Computed values

* orthorhombic Co2NiPtAl4 in Pmm2, no. 25: PBEsol density ρ 8.126 g/cm3, average nearest-neighbour interatomic distance 2.471 Å, cell parameter a 2.966 Å, lattice parameter b 4.071 Å, c 8.116 Å, mean distance d_avg of the 14 nearest atoms from the Pt site 2.712 Å
* LaPtSi2 in Cmcm: PBEsol density ρ 8.482 g/cm3, average nearest-neighbour interatomic distance 2.605 Å, cell parameter a 4.273 Å, lattice parameter b 16.95 Å, c 4.218 Å, mean distance d_avg of the 4 nearest atoms from the Pt site 2.451 Å
* Ba2PbWO6 in C2/m: PBEsol density ρ 7.966 g/cm3, average nearest-neighbour interatomic distance 2.129 Å, cell parameter a 10.38 Å, lattice parameter b 6.002 Å, c 6.178 Å, angle β between the conventional lattice vectors a and c 124.4 deg
* TaVSSe3 in P3m1: rev-vdW-DF2 density ρ 6.893 g/cm3, average nearest-neighbour interatomic distance 2.503 Å, cell parameter a 3.377 Å, c 12.22 Å, mean distance d_avg of the 6 nearest atoms from the V site 2.493 Å
* LaPdInGa2 in Imm2: r2SCAN density ρ 7.660 g/cm3, average nearest-neighbour interatomic distance 2.672 Å, cell parameter a 4.377 Å, lattice parameter b 4.488 Å, mean distance d_avg of the 5 nearest atoms from the Pd site 2.566 Å
* Fe2Pt3Pd7 in C2/m: r2SCAN density ρ 13.62 g/cm3, average nearest-neighbour interatomic distance 2.698 Å, cell parameter a 9.543 Å, lattice parameter b 5.488 Å, c 6.712 Å, angle β between the conventional lattice vectors a and c 90.40 deg
* Y2Ru3Ag in R-3m: r2SCAN density ρ 8.880 g/cm3, average nearest-neighbour interatomic distance 2.807 Å, cell parameter a 5.275 Å, c 13.71 Å, mean distance d_avg of the 6 nearest atoms from the Ag site 2.746 Å
* tetragonal SnZn4SeTe4 in I4/mmm, no. 139: r2SCAN density ρ 6.665 g/cm3, average nearest-neighbour interatomic distance 2.853 Å, cell parameter a 4.074 Å, c 29.11 Å, mean distance d_avg of the 6 nearest atoms from the Zn site 2.885 Å
* cubic LaLi5 in F-43m, no. 216: r2SCAN density ρ 2.033 g/cm3, average nearest-neighbour interatomic distance 3.057 Å, cell parameter a 8.278 Å, average distance from the Li site to its first coordination shell 3.142 Å
* tetragonal MgGeSe2 in P4/mmm, no. 123: r2SCAN density ρ 4.962 g/cm3, average nearest-neighbour interatomic distance 2.764 Å, cell parameter a 3.928 Å, c 5.529 Å, mean distance d_avg of the 6 nearest atoms from the Se site 2.773 Å
* HgZn2Cd2STe4 in P1, P1 order with 56% unlike pairs: HSE06 density ρ 5.992 g/cm3, average nearest-neighbour interatomic distance 2.589 Å, cell parameter a 7.654 Å, lattice parameter b 7.659 Å, c 11.66 Å
* HfTa3Zr4 in Cmmm: r2SCAN density ρ 10.76 g/cm3, average nearest-neighbour interatomic distance 2.954 Å, cell parameter a 7.074 Å, lattice parameter b 13.85 Å, c 3.420 Å, mean distance d_avg of the 14 nearest atoms from the Zr site 3.214 Å